DFT results

gadolinium yttrium vanadium oxide (GdY₃V₄O₁₆) in C222, no. 21 | r2SCAN | occupation n_5d per Gd atom: 1.1 | Gd 5d-band center vs. VBM (occupied states): -2.56 eV | occupation n_4f per Gd atom: 7.1 | Gd 4f-band center vs. VBM (occupied states): -1.85 eV | occupation n_4d per Y atom: 1.1 | Y 4d-band center vs. VBM (occupied states): -2.55 eV
Cs₂Mn(SO₄)₂·6H₂O in P2₁/c, no. 14 | r²SCAN+U | C11: 38.6 GPa | C12: 19.2 GPa | C13: 22.3 GPa | C22: 41.7 GPa | C23: 14.5 GPa | C33: 39.0 GPa
Mn₆CoNi intermetallic in P4/mmm, no. 123 | r2SCAN | mean atomic volume: 12.7 Å^3/atom
AgCuGeF₆ in P3̄1c, no. 163 | r2SCAN | avg. Bader vol. (Ag): 20.6 Å3 | avg. Bader vol. (Cu): 13.8 Å3 | avg. Bader vol. (Ge): 5.5 Å3 | avg. Bader vol. (F): 14.1 Å3
CdV2O4 in I41/a | r²SCAN+U shifted to the HSE06 gap | static refractive index n(0): 2.12 | high-frequency dielectric constant: 4.48 | 589 nm refractive index: 2.20 | birefringence in the long-wavelength limit: 0.076 | birefringence Δn at 589 nm: 0.110 | Abbe number: 13
Bi₂Cu₂O₂TeS in P4mm, no. 99 | r2SCAN | main component Vzz of the EFG tensor at Cu: 2.75 ×10²¹ V/m² | electric field gradient asymmetry η at the copper nucleus: 0.61 | Cu NQCC (absolute value): 14.6 MHz | Cu NQR frequency ν_NQR (highest line): 7.75 MHz | main component Vzz of the EFG tensor at O: 1.55 ×10²¹ V/m² | electric field gradient asymmetry η at the oxygen nucleus: 0.31
Ba₂Ag(BO₃)₂ in C2/m, no. 12 | r2SCAN | mean atoms-in-molecules (AIM) charge on Ag: 0.93 e | mean atoms-in-molecules (AIM) charge on Ba: 1.63 e | mean atoms-in-molecules (AIM) charge on B: 2.39 e | mean atoms-in-molecules (AIM) charge on O: -1.50 e
Cr2CoIr5 in Amm2 | r2SCAN | average cobalt spin moment with its induced spin polarisation included: 2.11 μ_B